Simulation summary

methyl-functionalized amorphous SiO2 (model of SiOCH) with 2.8 Si-CH3/nm² and 1.4 OH/nm², reaction OH* + BuSH → SBu* + H2O (BuSH = butanethiol), 1.45 nm² surface unit cell, gas-phase pressure of 10 Pa
functional: transition-state theory on ωB97M-V//r2SCAN+rVV10
remark: r2SCAN+rVV10 missed its lab check on sticking probabilities; one patch of a glass that a learned potential made; the slab may have a lower form; with estimated vibrations
log10 of the site-normalized net reaction rate in s⁻¹ at 150 °C, with competing channels neglected: -14.2
log10 of the site-normalized net reaction rate in s⁻¹ at 250 °C, with competing channels neglected: -11.8
log10 of the site-normalized net reaction rate in s⁻¹ at 350 °C, with competing channels neglected: -10.1
log10 of the site-normalized net reaction rate in s⁻¹ at 450 °C, with competing channels neglected: -8.8

amorphous Si3N4 with 4.3 F and 4.3 NH per nm², reaction F* + BuSH → SBu* + HF (BuSH = butanethiol), 1.16 nm² cell, gas at 10 Pa
functional: transition-state theory on HSE06-D3(BJ)//r2SCAN+rVV10
remark: r2SCAN+rVV10 missed its lab check on sticking probabilities; its edge-sharing tetrahedra may be unusually reactive; one patch of a glass that a learned potential made; the slab has a lower form
log10 of the site-normalized net reaction rate in s⁻¹ at 150 °C, with competing channels neglected: -15.1
log10 of the site-normalized net reaction rate in s⁻¹ at 250 °C, with competing channels neglected: -12.5
log10 of the site-normalized net reaction rate in s⁻¹ at 350 °C, with competing channels neglected: -10.7
log10 of the site-normalized net reaction rate in s⁻¹ at 450 °C, with competing channels neglected: -9.3